{"formula": "sodium sulfhydrate (NaHS)", "case": "slab cut parallel to the (100) plane, thickness t ≈ 11 Å (ordered-cell indices)", "xc": "HSE06@PBE", "E_vac − E_CBM [eV]": 1.65}
{"formula": "LiAlS2", "sg": "P3m1", "case": "(11-20) surface, 5.6 Å film", "xc": "HSE03", "E_vac − E_CBM [eV]": 3.18}
{"formula": "ferroelectric sodium nitrite(100) surface", "case": "thickness t = 3.5 Å", "xc": "PBEsol", "E_vac − E_CBM [eV]": 3.00}
{"formula": "Rh2O3", "sg": "R-3c", "case": "(0001) surface, 4.6 Å film", "xc": "optB88-vdW", "E_vac − E_CBM [eV]": 5.00}
{"formula": "Na₃LiS₄(112̄0) surface", "sg": "P6̄m2", "case": "thickness t = 8.6 Å", "xc": "PBEsol", "E_vac − E_CBM [eV]": 2.89}
{"formula": "hexagonal zinc monoselenide(101̄0) surface", "case": "thickness t = 7.0 Å", "xc": "HSE06+D3(BJ)", "E_vac − E_CBM [eV]": 3.49, "measured": "ZnSe (cubic, F-43m): electron affinity = 4.09 eV"}
{"formula": "CdHgTe₂(112̄0) surface", "sg": "P3m1", "case": "thickness t = 9.2 Å", "xc": "HSE06", "E_vac − E_CBM [eV]": 3.88}
{"formula": "alpha-quartz silicon(IV) oxide(0001) surface", "sg": "P3₂21", "case": "thickness t = 7.4 Å", "xc": "PBEsol", "E_vac − E_CBM [eV]": 4.92, "measured": "SiO2 (amorphous): electron affinity = 0.9 eV (300 K, approximate)"}
{"formula": "vacancy-ordered double perovskite dicesium tin hexaiodide(111) surface", "case": "thickness t = 13.3 Å", "xc": "PBEsol", "E_vac − E_CBM [eV]": 5.37}
{"formula": "In3PAsSb", "sg": "Imm2", "case": "(010) surface, 8.9 Å film", "xc": "r2SCAN", "E_vac − E_CBM [eV]": 4.00}
{"formula": "WMoSSe₃", "sg": "Pmn2₁", "case": "atomically thin sheet, 3 ML", "xc": "r2SCAN+D3(BJ)", "remark": "doubtful", "E_vac − E_CBM [eV]": 3.80}
{"formula": "Mg₂CdZnO₄(112̄0) surface", "sg": "P3m1", "case": "thickness t = 8.2 Å", "xc": "PBE", "E_vac − E_CBM [eV]": 3.92}
{"formula": "silicon(IV) sulfide (SiS₂)", "case": "atomically thin sheet", "xc": "PBEsol", "E_vac − E_CBM [eV]": 3.91}
{"formula": "CdHg2Zn2Te5", "sg": "Cm", "case": "(010) surface, 6.6 Å film", "xc": "HSE06@PBE", "E_vac − E_CBM [eV]": 3.40}
{"formula": "MoCoSi(100) surface", "sg": "Pnma", "case": "thickness t = 6.0 Å", "xc": "PBE", "E_vac − E_CBM [eV]": 4.61}
{"formula": "Al₂PAs(112̄0) surface", "sg": "R3m", "case": "thickness t = 6.0 Å", "xc": "PBE+D3", "E_vac − E_CBM [eV]": 5.07}
{"formula": "calcium metavanadate (CaV₂O₆)", "sg": "C2/m", "case": "(110) facet, thickness t = 6.8 Å", "xc": "PBE", "E_vac − E_CBM [eV]": 4.66}
{"formula": "AlGa₅Te₅Se", "case": "atomically thin sheet", "xc": "HSE06", "E_vac − E_CBM [eV]": 3.59}
{"formula": "ditantalum pentoxide (Ta₂O₅)", "sg": "Cmmm", "case": "(010) facet, thickness t = 6.5 Å", "xc": "HSE06@PBE", "E_vac − E_CBM [eV]": 3.01, "measured": "Ta2O5 (phase not stated): electron affinity = 3.2 eV"}
{"formula": "GaAl₂PAs₂(100) surface", "sg": "I4̄m2", "case": "thickness t = 8.0 Å", "xc": "PBE", "E_vac − E_CBM [eV]": 4.16}
{"formula": "cubic cadmium(II) selenide(110) surface", "sg": "F4̄3m", "case": "thickness t = 17.2 Å", "xc": "HSE06@PBE", "E_vac − E_CBM [eV]": 4.44, "measured": "CdSe (wurtzite, P63mc): electron affinity = 4.95 eV (300 K)"}
{"formula": "SiGe(001) surface", "sg": "Pmma", "case": "H-capped slab of thickness 22.4 Å", "xc": "PBEsol", "E_vac − E_CBM [eV]": 3.90}
{"formula": "LaCuOSe", "sg": "P4/nmm", "case": "(100) surface, 4.0 Å film", "xc": "PBEsol", "E_vac − E_CBM [eV]": 2.89}
{"formula": "Hf₂N₂O(001) surface", "sg": "C2/c", "case": "thickness t = 9.6 Å", "xc": "LAK", "E_vac − E_CBM [eV]": 2.06}